* a-SiO2 with 2.1 OSiMe3/nm² and 2.1 OH/nm², O atom (in C5H10O2; bonded to C, and to Si of the surface) of reacted tBuCOOH (turned into C6H13O2 (with CH3 from the slab, on Si)), surface coverage 0.69 nm⁻²: PBEsol ΔSCF on r2SCAN+rVV10 geometries (remark: its lab check passed, but had no case like this; one small patch, and a learned potential made the glass; the surface is metastable, as it has a lower form; other products may be lower) BE(O 1s) relative to E_vac of the surface prior to adsorption (single-line experimental calibration) 536.40 eV, ΔBE(O 1s) vs. the substrate peak -1.15 eV
* unpassivated Al(111) surface, reaction AlMe2* → AlMe* + Me* (further dissociation; following AlMe3 → AlMe2* + Me*; the grafted Al is bonded to two Al of the surface), in-plane supercell area 1.10 nm²: transition-state theory on r2SCAN+rVV10 (remark: not checked against measurements) log k (base 10, s⁻¹), 100 °C 7.6, log k (base 10, s⁻¹), 200 °C 8.5, log k (base 10, s⁻¹), 300 °C 9.0, log k (base 10, s⁻¹), 400 °C 9.4
* initially bare Cu(111), then modified (added H: 27.3 per nm²), recoil ejection of Cu from the surface, kick along the outward normal to the Cu atom, which has 9 Cu-Cu and 4 Cu-H bonds to the surface and lies 0.98 Å below the highest atom, 0.66 nm² cell at 0 K, one trajectory after a recoil of 6.027 eV, the departing fragment being the kicked atoms with any ligands that hung on them, less any that have broken away: r2SCAN molecular dynamics (remark: may be off, as the trajectory didn't conserve energy well) magnetic moment within the departing fragment's atomic spheres at 104.25 fs 0.00 μ_B, magnetic moment within the departing fragment's atomic spheres at 129.84 fs 0.00 μ_B, magnetic moment within the departing fragment's atomic spheres at 161.63 fs 0.00 μ_B, magnetic moment within the departing fragment's atomic spheres at 194.51 fs 0.00 μ_B, magnetic moment within the departing fragment's atomic spheres at 229.21 fs 0.00 μ_B
* elemental rhodium (Rh) [Fm-3m], tungsten impurity atom on the (111) facet, referenced to tungsten replacing a surface-layer rhodium atom in the middle of the terrace, one solute per 8.0 Å of step, on unreconstructed vicinal (332) with terraces of width 12.3 Å and close-packed B steps exposing triangular microfacets: PBEsol (remark: not checked against measurements) relative energy of the solute on a step-edge Rh lattice site 0.22 eV, site energy for substitution of a top-layer Rh atom at the foot of the step -0.56 eV, site energy E_site as an adatom attached to the step edge (bulk reference for the extra host Rh atom) 1.22 eV, terrace adatom site energy E_site (bulk reference for the extra host Rh atom) 2.43 eV
* rock-salt magnesium monoxide, Nb-on-Mg substitution (NbMg), q = 0, S = 3/2, near-Oh symmetry: r2SCAN on HSE06 geometries total magnesium spin population 0.14 electrons, total niobium spin population 2.18 electrons, total oxygen spin population 0.67 electrons
* amorphous TeO2 with one added Rh atom, q = +1, mean over supercells: r²SCAN (remark: not checked against measurements; a learned potential made the glass; a lower path may be missing) migration energy barrier to a distance of 10 Å, referenced to the lowest site 2.50 eV
* Si40O70 model of amorphous SiOₓ with x = 1.75, reaction Si-O + HBr → Si-Br + H-O of one molecule with one Si-O bond, at the bond with the most stable TS found: rev-vdW-DF2 on r2SCAN+rVV10 geometries (remark: barely checked against measurements; the glass is a bond-switching model; probably about 0.2 eV too low, to judge by coupled cluster on molecules) barrier to reaction from the molecule's energetically most favourable state beside the bond 0.38 eV
* amorphous In-Zn oxide (In:Zn = 5:1), In atom (bonded to 6 O; 3.92 Å from the defect) at an O vacancy with one H 2.8 Å away (charge -1; as H on metal; the missing O was bonded to 3 In; the metals nearest to the vacant site are In at 1.5 Å, In at 1.9 Å, In at 2.3 Å, In at 2.8 Å and In at 3.4 Å): r²SCAN (remark: not checked against measurements; a learned potential made the glass; metals trap two of the electrons, and in HSE06 such forms are almost never as stable as charge +1; without the cell's charged background, about 0.2 eV higher per unit of positive charge; with the core hole its sign may differ) In 1s binding energy shift in the initial-state approximation, relative to the In mean in the pristine film -0.35 eV, initial-state indium 1s core-electron binding energy minus that of the same atom without the defect 0.03 eV